Simulation summary

With optB88-vdW//rev-vdW-DF2, we obtain for the elementary step (CH3)2NNH2* → N(CH3)2* + NH2* over Ir(111) in the presence of 2.9 preadsorbed CH2CHCH2 species per nm² (cell cross-section 1.03 nm^2) (remark: the same calculation in rev-vdW-DF2 missed its lab check on clean surfaces' barriers; the layer rearranges into a higher form than its reference, and a lower one may exist; any barrier to entering the layer is left out) a transition-state energy relative to the gas-phase reactant of -0.83 eV.
Calculations on interstitial Rh in wurtzite GaN (P6_3mc) (charge +1, spin 1, about C3v symmetry, nucleus: Ga with 4 N at 1.92 to 2.02 Å and 1 Rh at 2.60 Å, 2.6 Å from the atom with the most spin, mean of 3 alike) with HSE06 (remark: the isotropic part lacks core polarization) yield an A_iso(⁶⁹Ga) of -6.47 MHz and a ⁶⁹Ga anisotropic hyperfine parameter b (A∥ = a + 2b) of -0.47 MHz.
With LAK on r²SCAN geometries, we obtain for an O atom (bonded to 2 In and 2 Ga; 3.29 Å from the defect) at an O vacancy holding one H (charge -1; as H on metal; the missing O was bonded to 2 In and 1 Ga; nearest metals In at 1.6 Å, Ga at 1.8 Å, In at 2.5 Å, Ga at 3.1 Å and Ga at 3.3 Å) in a-InGaO (In:Ga = 1:2) (remark: such values missed their lab check; a learned potential made the glass; metals trap two of the electrons, and in HSE06 such forms are almost never as stable as charge +1) a nuclear quadrupole coupling constant C_Q of ¹⁷O of 1.43 MHz.
Calculations on Mo in place of one Si atom 2.8 Å below the Si/Ti-terminated C54-TiSi2(131) surface (axes a < b < c) with r²SCAN+rVV10 on rescaled rev-vdW-DF2 geometries (remark: the same calculation in rev-vdW-DF2 missed its lab check on pure metals) yield a Mo_Si defect formation energy with chemical potentials from solid Mo and solid Si of 1.29 eV and a segregation energy E_seg with respect to the same type of site at a depth of 4.6 Å (negative if this site is favoured) of -0.47 eV.
Calculations on an interstitial O atom near the interface of Al2O3 with Al0.25Ga0.75N(0001) (5.9 Å into the Al0.25Ga0.75N from interface 1, the Ga face, (0001), of Al0.25Ga0.75N against Al2O3, bonded to 1 Al + 3 Ga at charge +2, bonded to 1 Al + 2 Ga at charge -2) with TASK (remark: one site in one model; includes a wider rearrangement of the stack; the defect moves or rebonds away from this site; the same calculation in HSE06 missed its lab check) yield a defect transition level (+2/0) above EV of Al0.25Ga0.75N of 1.18 eV.
With HSE06 on r²SCAN+rVV10 geometries, we obtain for polar orthorhombic Hf0.5Zr0.5O2 (space group 29) with cation-site Al at 12.5% and compensating O vacancies on 3.12% of the O sublattice (on a (111) polar-phase template at 0% epitaxial strain, in its own energetically favored orientation, one Hf14Zr14Al4O62 quasirandom configuration) (remark: not checked against measurements; the polar phase is strongly distorted; a more distorted form of the stress-free polar phase is lower; the best-oriented polar phase is strongly distorted) a total energy relative to the ferroelectric orthorhombic (Pca2_1) film of 0.0 meV per formula unit.
Calculations on the reaction Al(CH3CH(CH2)CH3)2* + CuI* → Al(CH3CH(CH2)CH3)2I* + Cu* on Al/Cu-terminated η2-CuAl(001) (axes b < c < a) with harmonic transition-state theory on optB88-vdW//rev-vdW-DF2 (remark: the same calculation in rev-vdW-DF2 missed its lab check on barriers) yield a log10 of the forward rate constant in s⁻¹ at 200 °C, per site at unit coverages of 7.8, a log10 of the forward rate constant in s⁻¹ at 300 °C, per site at unit coverages of 8.7, a log10 of the forward rate constant in s⁻¹ at 400 °C, per site at unit coverages of 9.3 and a log10 kb (s⁻¹ per site, unit coverages) at 300 °C of 11.2.
With r2SCAN, we obtain for MoSi2 (P6_222) (C40 structure, uniaxial tension along [2-1-10], all other stress components relaxed) (remark: treated as a metal, though r2SCAN gives it a small gap) a bond length d of the most stretched Si–Si pair at a tensile strain of 12.5% of 2.957 Å, a bond length d of the most stretched Si–Si pair at a tensile strain of 15% of 3.021 Å, a bond length d of the most stretched Si–Si pair at a tensile strain of 17.5% of 3.079 Å, a bond length d of the most stretched Si–Si pair at a tensile strain of 20% of 3.144 Å and a bond length d of the most stretched Si–Si pair at a tensile strain of 22.5% of 3.197 Å.
With RPBE, we obtain for Zr diffusion along the Σ7 (21-30)[0001] symmetric tilt grain boundary in hcp Ru (remark: the same calculation in r2SCAN missed its lab check) an E(substitutional Zr) − E(most stable Zr state there) of 0.00 eV, an energy of the Zr–vacancy complex on Ru sites above the most stable Zr configuration there of 1.08 eV and an excess energy of interstitial or interstitialcy Zr over the most favorable Zr state there of 0.87 eV.
With r²SCAN on HSE06 geometries, we obtain for a substitutional Ni impurity at the Hf site in hafnon (HfSiO4) (charge -1, spin 3/2, about Cs symmetry, nucleus: Si with 4 O at 1.62 Å, 2.82 Å from the atom with the most spin) (remark: the isotropic part lacks core polarization) a ²⁹Si Fermi contact term of 5.70 MHz and a ²⁹Si dipolar hyperfine coupling T (A∥ = a_iso + 2T) of 0.52 MHz.
With PBEsol ΔSCF on r²SCAN+rVV10 geometries, we obtain for a C atom (bonded to H, 2 C and Ni, and to Mo of the surface; one of 2 alike) of intact adsorbed NiCp2 on bare Mo(110) (coverage 0.89 per nm²) (remark: its lab check passed, but had no case like this; partly dissociated, with a bond stretched by over 18%; at best metastable, as a reacted form is lower) a binding energy of the C 1s photoemission line (zero at the Fermi level, calibrated using one measured line) of 284.29 eV.
With r²SCAN ΔSCF, we obtain for a random atom in amorphous InGaZnO_x (In/Ga/Zn molar ratio 1/2/1) (no defects introduced) (remark: not checked against measurements; a learned potential made the glass) a ΔEB(O 1s) averaged over the 7 sites with a first coordination shell of 2 In and 1 Ga, measured from the mean O value in the film without defects of -0.37 eV, an O 1s core-level shift (CLS) averaged over the 6 sites with 2 In, 1 Ga and 1 Zn as bonded neighbours, referenced to the mean O binding energy in the defect-free film of -0.17 eV, a ΔEB(O 1s) averaged over the 14 sites with a first coordination shell of 1 In and 2 Ga, measured from the mean O value in the film without defects of 0.04 eV, an O 1s core-level shift (CLS) averaged over the 4 sites with 1 In, 2 Ga and 1 Zn as bonded neighbours, referenced to the mean O binding energy in the defect-free film of 0.35 eV, an O 1s core-level shift (CLS) averaged over the 8 sites with 1 In, 1 Ga and 1 Zn as bonded neighbours, referenced to the mean O binding energy in the defect-free film of -0.22 eV and an O 1s core-level shift (CLS) averaged over the 4 sites with 1 In, 1 Ga and 2 Zn as bonded neighbours, referenced to the mean O binding energy in the defect-free film of -0.04 eV.
Calculations on a Ga atom (bonded to 4 O at 1.83 to 1.94 Å) in amorphous Ga-Zn oxide (Ga:Zn = 5:1) (defect-free, quenched sample 7) with r²SCAN with semicore states (remark: such values missed their lab check; a learned potential made the glass) yield a quadrupole interaction constant C_Q of the ⁷¹Ga nucleus of -18.3 MHz.
Calculations on the band of the bend of OH bonded to Si (the 2nd highest in wavenumber of 3 such; one mode per cell) at the reacting site after the step O-H* + RuCpEt(CO)2 → O-Ru(C5H5)(CO)2* + C2H6 on α-cristobalite SiO2(101) surface with 4.9 single silanol groups per nm² (supercell cross-section 1.6 nm²) with r²SCAN+rVV10 (remark: such values missed their lab check in r2SCAN+rVV10; the product may have lower forms) yield a harmonic vibrational frequency of 1008 cm⁻¹ and a harmonic wavenumber after deuteration (H → D) of 785 cm⁻¹.
Calculations on a vacant Zn site paired with a substitutional W impurity at the In site in ZnGaInO4 (P2/m) (ordered-cation cell, In site, coordination number 6 (O), d_avg = 2.19 Å, M = 1 μB (q = +2), M = 0 μB (q = +1)) with HISS (remark: such barriers missed their lab check, and real ones can be far lower) yield a classical electron capture barrier at charge +2 from the configuration coordinate diagram of 0.51 eV, a Marcus activation energy for electron capture by the defect in charge state +2 of 0.39 eV, a hole capture barrier Eb (classical, CCD, initial charge state q = +1) of 0.05 eV and a hole capture barrier from Marcus theory (initial charge state +1) of 0.05 eV.
With r2SCAN, we obtain for an O atom (bonded to 3 In; 2.47 Å from the defect) at an O vacancy holding two H (charge 0; as two H on metals; the missing O was bonded to 1 In, 2 Ga and 1 Zn; nearest metals Ga at 1.7 Å, Zn at 1.8 Å, In at 2.2 Å, Ga at 3.1 Å and In at 3.7 Å) in amorphous InGaZnO_x (In/Ga/Zn molar ratio 2/1/1) (remark: such values missed their lab check; a learned potential made the glass) a nuclear quadrupole coupling constant C_Q of ¹⁷O of 5.57 MHz and an EFG asymmetry parameter η of 0.46.
With r²SCAN molecular dynamics, we obtain for one impact of a neutral 50 eV Ar atom on bare Cu(111) (incident at 75° from the normal, on a line that passes 1.76 Å from Cu at the top and 1.16 Å from Cu at the top, slab at 0 K, depths below the host's highest atom, negative above it) (remark: one trajectory, not a mean) a kinetic energy of the substrate at t = 26 fs of 0.00 eV, a kinetic energy of the substrate at t = 30.1 fs of 0.00 eV, a kinetic energy of the substrate at t = 59.8 fs of 0.26 eV, a kinetic energy of the substrate at t = 67.6 fs of 0.67 eV, a kinetic energy of the substrate at t = 85.8 fs of 1.08 eV and a kinetic energy of the substrate at t = 115.8 fs of 0.59 eV.
With r²SCAN-D4/SMD//B3LYP-D4, we obtain for the aqueous cleavage of the Si-B bond of SiF3-BH3⁻ (a cluster model of boron-doped silicon) by water (extra explicit H2O: 3, medium: pure water, mechanism: associative) (remark: this method missed its lab check) a free energy of the pre-reaction complex with respect to the isolated reactants at 25 °C of 22.1 kJ mol⁻¹, a Gibbs free energy of the first transition state (Si-O bond formation and 2 H transfers) relative to the separated reactants at 25 °C of 105.9 kJ mol⁻¹, a G_rel of the 1st intermediate (adduct, T = 25 °C, referenced to separated reactants) of 89.2 kJ mol⁻¹, a relative free energy of the second transition structure (H transfer) at 25 °C, with the sum of the isolated reactants set to zero of 122.7 kJ mol⁻¹, a second-intermediate free energy referenced to the free reactants (adduct, 25 °C) of -6.4 kJ mol⁻¹ and a G(TS3, Si-B breaking) − ΣG(isolated reactants) at 25 °C of 13.8 kJ mol⁻¹.
Calculations on the reaction Hf* + 4 F* + 3 Ga(NMe2)3(g) → Hf vacancy + HfF(NMe2)3(g) + 3 GaF(NMe2)2(g) at a top Hf atom (originally bonded to 6 F; already out on the surface, 6.3 Å from its lattice site) on fluorinated monoclinic HfO2(-111), with 18.3 F per nm² (in a rebuilt form of the surface, 1.31 nm² cell) with r²SCAN+rVV10 (remark: this method missed its lab check on which materials etch; the last uptake includes an O atom's return to its site; the surface has many rebuilt forms, and lower ones may exist; the surface is metastable, as it has a lower form) yield an overall reaction energy per atom removed of 3.84 eV.
With r2SCAN, we obtain for an unsupported (001) film with a thickness of 1.14 nm, made of TaP (I4_1md) (thickness: 8 atomic layers, termination: asymmetric (Ta on top), adsorbate: H (ordered, top side only), coverage: 9 atoms/nm²) a relaxed interlayer distance between layers 1 and 2 from the top of 0.903 Å, a relaxed interlayer distance between layers 2 and 3 from the top of 1.893 Å and a relaxed interlayer distance between layers 3 and 4 from the top of 0.969 Å.
With HSE06//r²SCAN+rVV10, we obtain for the reaction 1/2 S2(g) → S(surface) on silicon (100) surface, initially bare with p(2×2) buckled dimers, with 13.5 × 10¹⁴ S atoms/cm² adsorbed (1.18 nm^2 surface supercell) (remark: r2SCAN+rVV10 missed its lab check on metals; a rebuilt layer, which a real surface needn't reach) a mean ΔE_rxn from zero up to this coverage of -2.09 eV and an average ΔE of reaction over the coverage range from 10.2 per nm² to the present coverage of -1.98 eV.
Calculations on the reaction Ca-O + NH3 → Ca-NH2 + H-O of one molecule with one Ca-O bond in a-CaMgSi2O6 (one 2.44 Å bond picked as representative, attacked Ca with 5 O and leaving O with 1 Si + 1 Mg + 2 Ca at 90°/95°/123° to the bond) with PBE0-D3(BJ) on r²SCAN+rVV10 geometries (remark: a learned potential made the glass) yield a theoretical Γ-point band gap of the cell before the molecule is introduced of 6.39 eV, a theoretical cell bandgap at the Γ point with the molecule adjacent, prior to reaction of 6.37 eV and a theoretical zone-center band gap of the reacted supercell of 5.28 eV.
Calculations on an O atom (bonded to 2 Ga and 1 Zn; 3.55 Å from the defect) at interstitial H (charge -1; as a hydroxyl; nearest metals Ga at 2.4 Å, Ga at 2.6 Å, Ga at 2.9 Å, Zn at 3.0 Å and Ga at 3.1 Å) in a-GaZnO (Ga:Zn = 2:1) with HSE06 on r²SCAN geometries (remark: such values missed their lab check; a learned potential made the glass; metals trap two of the electrons) yield a nuclear quadrupole coupling constant C_Q of ¹⁷O of 6.62 MHz.
Calculations on a native N interstitial paired with a substitutional Ga impurity at the Al site in 2H-AlN (charge +2, spin 1/2, about C1 symmetry, nucleus: Al with 5 N at 1.85 to 2.27 Å, 1.94 Å from the atom with the most spin) with PBEsol on HSE06 geometries yield a ²⁷Al nuclear quadrupole coupling constant (NQCC) of 16.2 MHz and a local spin population from Voronoi analysis of 0.014 electrons.
With RPBE//r²SCAN+rVV10, we obtain for the reaction O-H* + TiCl4 → O-TiCl3* + HCl (first ligand exchange) on hydroxylated rutile SnO2 (110) surface with terminal and bridging OH densities of 4.7 and 4.7 nm⁻² respectively (periodic surface cell, 1.29 nm²) (remark: r2SCAN+rVV10 missed its lab check on barriers; sensitive to the slab's thickness; the saddle may be that of another motion) a ΔE‡ (from an intermediate) of 0.60 eV, a saddle-point energy relative to the separated reactants of 0.80 eV and a reverse activation energy from an intermediate of 0.53 eV.
With r²SCAN with semicore states, we obtain for an O atom (bonded to 1 In and 2 Ga at 1.83 to 2.31 Å) in a-InGaO (In:Ga = 2:1) (no defects, quench #4) (remark: such values missed their lab check; a learned potential made the glass) a nuclear quadrupole coupling constant C_Q of ¹⁷O of 5.17 MHz.
Calculations on an N atom (bonded to 2 C, and to Al of the surface) of intact adsorbed pyridine on bare a-Al2O3 surface (surface coverage 0.90 nm⁻²) with r²SCAN+rVV10 (remark: one small patch, and a learned potential made the glass; a bond of the surface opens) yield an interatomic distance between bonded N and C atoms of 1.35 Å, an adsorbate–substrate bond distance d(N–Al) of 2.00 Å and a height h above the top non-H atom of the adsorbate-free slab of 0.6 Å.
With r²SCAN+rVV10, we obtain for the reaction Zn-O + CH3OH → Zn-OCH3 + H-O of one molecule with one Zn-O bond in amorphous Zn2SiO4 (at one 2.01 Å bond picked as typical, with the attacked Zn bonded to 4 O, and the leaving O to 1 Si and 3 Zn at angles of 95°, 123° and 135° to the bond, in the product) (remark: a learned potential made the glass; other bonds change too) a Zn–O distance (attacked atom to leaving atom) of 3.07 Å, a distance from the molecule-derived O to the attacked Zn site of 1.94 Å, an internuclear distance r from the transferred H to the O of the attacking molecule of 2.93 Å and a distance between the leaving O and the transferred H of 1.03 Å.
Calculations on an O atom (bonded to 1 In and 2 Ga at 1.85 to 2.09 Å) in amorphous InGaZnO_x (In/Ga/Zn molar ratio 1/4/1) (no defects, quench #8) with r²SCAN with semicore states (remark: such values missed their lab check; a learned potential made the glass) yield a nuclear quadrupole coupling constant C_Q of ¹⁷O of 5.57 MHz.
Calculations on Al on Si's site next to interstitial H in β-Si3N4 (P63/m) (net spin 0 μB at charge 0 and 1 μB at charge -1, in a metastable form at charge -1) with DD-r²SCAN (remark: one charge is never the lowest (negative U); from an extrapolated curve; such barriers missed their lab check, and real ones can be far lower) yield a classical electron capture barrier at charge 0 from the configuration coordinate diagram of 0.09 eV and a Marcus activation energy for electron capture by the defect in charge state 0 of 0.14 eV.
With r²SCAN ΔSCF, we obtain for an In atom (neighbours O at 2.01, 2.10, 2.15, 2.22 and 2.51 Å; nearest metal In at 3.15 Å; 2.44 Å from the defect) at an O vacancy (charge +2; the missing O was bonded to 3 In; nearest metals In at 2.1 Å, In at 2.2 Å, In at 2.4 Å, In at 2.8 Å and In at 3.3 Å) in amorphous In2O3 (remark: not checked against measurements; a learned potential made the glass; without the cell's charged background, about 0.2 eV higher per unit of positive charge) an In 3d core-level binding energy shift relative to the In average in the defect-free film of 0.59 eV.
Calculations on the V_O–B complex in IrO2 (P4_2/mnm) (3 O neighboring B, with off-lattice displacement of host Ir) with RPBE on rescaled r²SCAN geometries (remark: not checked against measurements) yield a binding energy Eb between the vacancy and the B interstitial (zero-point vibrations omitted, positive if binding is favourable) of 0.79 eV and an energy released when the vacancy captures an interstitial B atom (positive if exothermic, with r²SCAN zero-point correction) of 0.80 eV.